DFT results

ZrVTe₈ in P422, tetragonal by PBE -> density of states within about 0.2 eV of the Fermi level 0.372 states/eV per atom, spin polarisation near the Fermi level 18.47 %, largest spin moment on one atom 0.675 μB